r2SCAN meta-GGA run on NbRuO4 (No. 166) finished: lattice parameter a = 3.496 Å, lattice parameter c = 16.75 Å
DFT (PBEsol) run on GaZn4Ca5(1 0 1) surface (No. 123), 3.5 Å film finished: specific surface energy = 0.92 J/m2
r2SCAN meta-GGA run on Cu2HfSc3 (No. 99) finished: elastic stiffness coefficient c13 = 63.75 GPa, elastic stiffness coefficient c33 = 120.3 GPa, elastic stiffness coefficient c44 = 49.09 GPa, largest single-site spin moment (m_max) = 0.414 Bohr magnetons, VRH Poisson's ratio = 0.283, isotropic aggregate V_P = 4.721 km s⁻¹
r2SCAN meta-GGA run on CsGeBiBr6(11-20) surface (No. 149), 3.6 Å film finished: E_vac − E_CBM = 3.66 eV
HSE06 hybrid DFT run on ZnBe3Te4 (No. 215) finished: calculated band gap = 2.65 eV
DFT (PBEsol) run on GaMnLa3S7 (No. 173), As substitutional on S (AsS) (site 1 of 3), 1 in 14 (remark: not the ground state; doubtful: the moment doesn't fit the electron count, so bands are partly filled on this k-mesh) finished: calculated gap between the highest occupied and lowest unoccupied levels = 0.000 eV
HSE06 hybrid DFT run on Al3RhRu2(10-10) surface (No. 164), 7.3 Å film finished: calculated band gap = 0.00 eV
r²SCAN+rVV10 run on PdNiSb (F-43m), (110) surface, 8.3 Å film finished: electronic density of states near the Fermi level (within about 0.2 eV) = 0.713 states/eV per atom
r2SCAN meta-GGA run on Nb3Ir (Pm-3n), Mg substituting for Ir, 1 in 8 finished: electronic density of states near the Fermi level (within about 0.4 eV) = 0.736 states/eV per atom
DFT (PBEsol) run on AlVZnO4 (No. 74) finished: electronic density of states near the Fermi level (within about 0.4 eV) = 0.343 states/eV per atom, spin polarisation near the Fermi level = 98.12 %, largest single-site spin moment (m_max) = 1.569 Bohr magnetons
TASK run on SrPS4(1 1 0) surface (No. 2), 10.8 Å film finished: calculated lowest direct band-gap energy E_dir = 3.155 eV
r2SCAN meta-GGA run on MnTiO4 (No. 66), neutral antisite Ti on the Mn sublattice (TiMn), 36-atom cell finished: average nearest-neighbor outward relaxation at the defect site = 0.053 Å, maximum change in position of a host atom = 0.166 Å
DFT (PBEsol) run on 4H-Ge (No. 194), substitutional Mo impurity (MoGe) (site 2 of 2), 1 in 32 finished: substitutional energy = 3.07 eV
DD-r²SCANH run on tetragonal BaO2, Al substitutional on O (AlO), 1 in 32 finished: net spin magnetic moment per cell = 1 Bohr magnetons, largest single-site spin moment (m_max) = 0.048 Bohr magnetons
rVV10 run on W2STe3 (No. 164), Nb substitutional on W (NbW) (next to 6 Te), 25% Nb (remark: doubtful: the moment doesn't fit the electron count, so bands are partly filled on this k-mesh) finished: net spin magnetic moment per cell = 0.758 Bohr magnetons, largest single-site spin moment (m_max) = 0.364 Bohr magnetons
HSEsol run on CrKO2(11-20) surface (No. 194), 4.6 Å film (remark: not the ground state) finished: ionisation energy = 3.06 eV